DFT results

| Compound | Space group | System | Theory | Remark | Result |
|---|---|---|---|---|---|
| Na3VO3S | R3c, no. 161 | Cl incorporated on the S sublattice, 1/4 substitution | AM05 | - | net spin magnetic moment per cell 1 μB; largest atomic spin magnetic moment 0.499 μB |
| Ba3SiO | Imma, no. 74 | neutral O vacancy, calculated in a cell of 30 atoms | HSE03 | doubtful | net spin magnetic moment per cell 0.500 μB; largest atomic spin magnetic moment 0.014 μB |
| Cd2HgZnS4 | Pm, no. 6 | Cu incorporated on the Hg sublattice, 1/4 substitution | DFT (r2SCAN) | - | net spin magnetic moment per cell 0.969 μB; largest atomic spin magnetic moment 0.374 μB |
| NpSeO5 | - | N incorporated on the O sublattice (site 3 of 3) in a sheet, dopant: N, 5% | DFT (r2SCAN) | doubtful: the cell isn't fully relaxed | net spin magnetic moment per cell 3 μB; largest atomic spin magnetic moment 1.143 μB |
| MgMnF4 | P2_1/c, no. 14 | O incorporated on the F sublattice (next to 1 Mg and 2 Mn), 1/24 substitution | HLE16 | - | net spin magnetic moment per cell 1 μB; largest atomic spin magnetic moment 4.736 μB |
| Mg2HgZnS4 | I-42m | Au substituting for Zn, 1 in 5 | TPSS | - | net spin magnetic moment per cell 0.999 μB; largest atomic spin magnetic moment 0.262 μB |
| theta-Al2O3 | C2/m | H substituting for O (site 1 of 3), 2.78% H | DFT (PBEsol) | - | net spin magnetic moment per cell 1 μB; largest atomic spin magnetic moment 0.100 μB |
| LiSr2Fe2N3 | C2/c, no. 15 | In incorporated on the Fe sublattice, 1/8 substitution | TASK | - | net spin magnetic moment per cell 3 μB; largest atomic spin magnetic moment 3.296 μB |
| Sn2Ge2AsO7 | Cm, no. 8 | far configuration | MS1 | - | net spin magnetic moment per cell 2 μB; largest atomic spin magnetic moment 0.432 μB |
| H6CdI2C2N2O2 | P-1, no. 2 | neutral I vacancy, calculated in a cell of 30 atoms | DFT-LDA | - | net spin magnetic moment per cell 0.935 μB; largest atomic spin magnetic moment 0.194 μB |
| In2Al3P5 | C2 | Ge substituting for In, 1 in 6 | DFT (PBEsol) | doubtful: the moment doesn't fit the electron count, so bands are partly filled on this k-mesh | net spin magnetic moment per cell 0.791 μB; largest atomic spin magnetic moment 0.105 μB |
| Ruddlesden-Popper Ba2ZrO4 | I4/mmm | Ce substituting for Ba, 1 in 10 | DFT (r2SCAN) | doubtful: the moment doesn't fit the electron count, so bands are partly filled on this k-mesh | net spin magnetic moment per cell 1.111 μB; largest atomic spin magnetic moment 0.991 μB |
| Na3Ba3SbBi2 | P31m | Lu substituting for Ba, 1 in 9 | DFT (r2SCAN) | doubtful: the moment doesn't fit the electron count, so bands are partly filled on this k-mesh | net spin magnetic moment per cell 0.782 μB; largest atomic spin magnetic moment 0.147 μB |
| C40 CrSi2 | - | Cd incorporated on the Si sublattice, 1/18 substitution | r²SCAN+rVV10 | - | net spin magnetic moment per cell 2 μB; largest atomic spin magnetic moment 0.846 μB |
| Mn4CrSe8 | R-3m, no. 166 | Cd incorporated on the Mn sublattice (site 1 of 2), 1/8 substitution | hybrid DFT (HSE06) | - | net spin magnetic moment per cell 31 μB; largest atomic spin magnetic moment 4.489 μB |
| Ca3Fe3Si2SbO14 | P321 | neutral Sb-on-Fe antisite, 46-atom cell | TASK | not the ground state | net spin magnetic moment per cell 23 μB; largest atomic spin magnetic moment 4.075 μB |
| β-Si3N4 | - | Al incorporated on the Si sublattice, 1/12 substitution | HSE03 | doubtful | net spin magnetic moment per cell 0.500 μB; largest atomic spin magnetic moment 0.231 μB |
| KAt | Fm-3m, no. 225 | neutral H interstitial, calculated in a cell of 32 atoms | r²SCAN+D3(BJ) | - | net spin magnetic moment per cell 1 μB; largest atomic spin magnetic moment 0.721 μB |
| delafossite YCuO2 | R-3m, no. 166 | Mn incorporated on the Cu sublattice, 1/7 substitution | DFT (r2SCAN) | - | net spin magnetic moment per cell 4 μB; largest atomic spin magnetic moment 3.551 μB |
| Mg2C3 | P2_1/c, no. 14 | F incorporated on the C sublattice (2-fold site), 1/18 substitution | DFT (PBEsol) | - | net spin magnetic moment per cell 0.998 μB; largest atomic spin magnetic moment 0.196 μB |
| hexagonal GdInO3 | - | Hf incorporated on the Gd sublattice (site 2 of 2), 1/6 substitution | hybrid DFT (HSE06) | doubtful | net spin magnetic moment per cell 35 μB; largest atomic spin magnetic moment 6.844 μB |
| TlNbOF4 | C2, no. 5 | Ge incorporated on the Nb sublattice, 1/4 substitution | DFT (PBEsol) | - | net spin magnetic moment per cell 1 μB; largest atomic spin magnetic moment 0.775 μB |
| InGaAl2P4 | Amm2, no. 38 | neutral Al vacancy, calculated in a cell of 32 atoms | DFT (PBEsol) | doubtful | net spin magnetic moment per cell 0.181 μB; largest atomic spin magnetic moment 0.017 μB |
| MgCe2Cu2 | P4/mbm, no. 127 | Ca incorporated on the Mg sublattice, 1/6 substitution | MGGAC | doubtful: the cells may be in different spin or electronic states, so their differences needn't come from the stated change | net spin magnetic moment per cell 13.71 μB; largest atomic spin magnetic moment 1.036 μB |
| BaAlBO3F2 | P-62c, no. 190 | Cd incorporated on the Al sublattice, 1/6 substitution | DFT (PBEsol) | - | net spin magnetic moment per cell 1 μB; largest atomic spin magnetic moment 0.135 μB |
| Ba2BiNbO6 | R3, no. 146 | neutral Nb antisite on the Ba site (site 1 of 2), calculated in a cell of 30 atoms | SCAN+rVV10 | doubtful | net spin magnetic moment per cell 1 μB; largest atomic spin magnetic moment 0.355 μB |
| Ba2ScBiO6 | Fm-3m, no. 225 | Hf incorporated on the Bi sublattice, 1/4 substitution | hybrid DFT (HSE06) | doubtful | net spin magnetic moment per cell 1 μB |
| AlB4P3As2 | R3m, no. 160 | Ge incorporated on the P sublattice (site 1 of 3), 1/12 substitution | DFT (r2SCAN) | doubtful | net spin magnetic moment per cell 0.317 μB; largest atomic spin magnetic moment 0.019 μB |
| Y2ZnMnO6 | C2/m, no. 12 | neutral interstitial O, calculated in a cell of 40 atoms | DFT (r2SCAN) | - | net spin magnetic moment per cell 14 μB; largest atomic spin magnetic moment 2.612 μB |
| Ba3SrNb2O9 | P-3m1, no. 164 | Cr incorporated on the Nb sublattice, 1/4 substitution | PBEsol+SOC | - | net spin magnetic moment per cell 1.002 μB; largest atomic spin magnetic moment 0.939 μB; max. abs. orbital moment on a single atom 0.017 μB |
| KLi2LuSb2 | P-3m1, no. 164 | Ti incorporated on the Lu sublattice, 1/4 substitution | optB88-vdW | doubtful: the moment doesn't fit the electron count, so bands are partly filled on this k-mesh | net spin magnetic moment per cell 1.115 μB; largest atomic spin magnetic moment 1.094 μB |
| ScInGaN3 | C2 | neutral In vacancy (site 1 of 2), 36-atom cell | DFT-LDA | doubtful: the moment doesn't fit the electron count, so bands are partly filled on this k-mesh | net spin magnetic moment per cell 1.133 μB; largest atomic spin magnetic moment 0.230 μB |